AuCu3-type LuGa3; DFT-r2SCAN; density of states within about 0.2 eV of the Fermi level 0.359 states/eV per atom; mean Fermi velocity 8.247 10⁵ m/s; shear modulus (Hill average) 44.49 GPa; Young's modulus (Hill average) 111.9 GPa; elastic constant C11 138.9 GPa; elastic constant C12 46.16 GPa
NbMoS4 (R3m), -0.8% uniaxial strain along [1-100]; DFT (LDA); density of states within about 0.2 eV of the Fermi level 0.408 states/eV per atom; energy relative to the unstrained cell 0.653 meV/atom; uniaxial stress, positive in tension -1.556 GPa
bcc niobium; DFT-PBE; density of states within about 0.2 eV of the Fermi level 1.539 states/eV per atom; mean Fermi velocity 5.524 10⁵ m/s
rock-salt ZrN (Fm-3m); DFT-PBEsol; density of states within about 0.2 eV of the Fermi level 0.327 states/eV per atom; mean Fermi velocity 10.31 10⁵ m/s
tetragonal RuCuAl2 (P4/mmm, tetragonal); DFT-PBE; density of states within about 0.2 eV of the Fermi level 0.308 states/eV per atom; mean Fermi velocity 6.459 10⁵ m/s; shear modulus (Hill average) 83.04 GPa; Young's modulus (Hill average) 211.8 GPa; elastic constant C11 247.0 GPa; elastic constant C12 114.4 GPa
orthorhombic NbWCP (Pmma, orthorhombic); DFT-r2SCAN; density of states within about 0.2 eV of the Fermi level 0.467 states/eV per atom
CuSbS2 (R3m), at 2 GPa; DFT-r2SCAN; density of states within about 0.2 eV of the Fermi level 0.553 states/eV per atom; mean Fermi velocity 4.854 10⁵ m/s
orthorhombic ordered Si0.5Ge0.25Sn0.25 (Pmma, orthorhombic), uniaxially strained by +1.6% along [100]; DFT-PBE; density of states within about 0.2 eV of the Fermi level 0.080 states/eV per atom; energy relative to the unstrained cell 1.476 meV/atom; uniaxial stress, positive in tension 1.416 GPa
CrTi3MoN5 (I4mm), on the lattice of CrTi3ZrN5; DFT-PBEsol; density of states within about 0.2 eV of the Fermi level 0.460 states/eV per atom; spin polarisation near the Fermi level -5.67 %; largest spin moment on one atom 2.015 μB
NbReS2Se2 (P-6m2); PBE+D3(BJ); density of states within about 0.2 eV of the Fermi level 0.742 states/eV per atom
monoclinic Pb2CGe (Cm, monoclinic); DFT-PBE; density of states within about 0.2 eV of the Fermi level 0.156 states/eV per atom
rhombohedral Hf2BO (R-3m, rhombohedral); WC; density of states within about 0.2 eV of the Fermi level 0.306 states/eV per atom; mean Fermi velocity 6.521 10⁵ m/s
hexagonal LiMg7 (P-6m2, hexagonal), +0.5% isotropic strain within the (0001) plane; DFT-PBEsol; density of states within about 0.2 eV of the Fermi level 0.388 states/eV per atom; energy relative to the unstrained cell 0.240 meV/atom; mean in-plane stress, positive in tension 0.399 GPa
tetragonal Cd7Si (P4/mmm, tetragonal), uniaxially strained by +1% along [001]; DFT-PBE; density of states within about 0.2 eV of the Fermi level 0.355 states/eV per atom
hexagonal CeHgSn (P63mc, hexagonal); DFT-r2SCAN; density of states within about 0.2 eV of the Fermi level 1.754 states/eV per atom; spin polarisation near the Fermi level 66.91 %; largest spin moment on one atom 1.130 μB
PaIr3 (Pm-3m), -2.4% biaxial strain in the (001) plane; DFT-r2SCAN; density of states within about 0.2 eV of the Fermi level 0.441 states/eV per atom; mean Fermi velocity 6.644 10⁵ m/s; energy relative to the unstrained cell 30.24 meV/atom; mean in-plane stress, positive in tension -12.55 GPa
InBSb2 (Pmma); DFT (LDA); density of states within about 0.2 eV of the Fermi level 0.336 states/eV per atom
Pt2SiGe (Pmc21); DFT (LDA); density of states within about 0.2 eV of the Fermi level 0.234 states/eV per atom
CoAg3 (Cmmm); revPBE; density of states within about 0.2 eV of the Fermi level 0.708 states/eV per atom; mean Fermi velocity 4.519 10⁵ m/s; spin polarisation near the Fermi level -58.66 %; largest spin moment on one atom 1.837 μB
B11 TiAg, uniaxially strained by +1.5% along [100]; TPSS; density of states within about 0.2 eV of the Fermi level 0.432 states/eV per atom; mean Fermi velocity 4.297 10⁵ m/s; energy relative to the unstrained cell 1.799 meV/atom; uniaxial stress, positive in tension 2.297 GPa
tetragonal NaPdCdGa2 (P4/nmm, tetragonal); DFT-PBEsol (remark: doubtful); density of states within about 0.2 eV of the Fermi level 0.325 states/eV per atom
orthorhombic HfZr2N3 (Immm, orthorhombic), +2% isotropic strain within the (100) plane; optB88-vdW; density of states within about 0.2 eV of the Fermi level 0.328 states/eV per atom
tetragonal VIr3 (I4/mmm, tetragonal); DFT-PBE; density of states within about 0.2 eV of the Fermi level 0.735 states/eV per atom; mean Fermi velocity 4.228 10⁵ m/s
trigonal ordered ZrS1.5Te0.5 (P3m1, trigonal), +3% isotropic strain within the (0001) plane; PBE+rVV10L; density of states within about 0.2 eV of the Fermi level 0.443 states/eV per atom
Sr2RuNbO6 (I4/m); DFT-r2SCAN; density of states within about 0.2 eV of the Fermi level 0.319 states/eV per atom; spin polarisation near the Fermi level -99.91 %; largest spin moment on one atom 0.824 μB
In4GaSb5 (R3m); WC (remark: doubtful); density of states within about 0.2 eV of the Fermi level 0.025 states/eV per atom
Nb3MoN4 (Pmm2), +4.5% uniaxial strain along [010], other dimensions held; DFT-r2SCAN; density of states within about 0.2 eV of the Fermi level 0.304 states/eV per atom; energy relative to the unstrained cell 48.47 meV/atom; uniaxial stress, positive in tension 31.23 GPa
cubic BaFeO3 (Pm-3m, cubic); DFT-PBE; density of states within about 0.2 eV of the Fermi level 0.228 states/eV per atom; spin polarisation near the Fermi level -15.08 %; largest spin moment on one atom 2.811 μB
PdHfO3 (R-3); AM05; density of states within about 0.2 eV of the Fermi level 1.053 states/eV per atom
tetragonal Pb2SnNbO6 (P4/mmm, tetragonal), under 10 GPa; DFT-r2SCAN; density of states within about 0.2 eV of the Fermi level 0.404 states/eV per atom
cubic TaMo3 (Pm-3n, cubic); DFT-PBEsol; density of states within about 0.2 eV of the Fermi level 0.863 states/eV per atom
ZnGeSi2N4 (I-4), -3% uniaxial strain along [001]; DFT-PBEsol (remark: doubtful); density of states within about 0.2 eV of the Fermi level 0.070 states/eV per atom